Calculated properties

When the sodium sulfide NaS (C2/m, No. 12) is calculated with LC-ωPBE, the calculated band gap is 7.90 eV.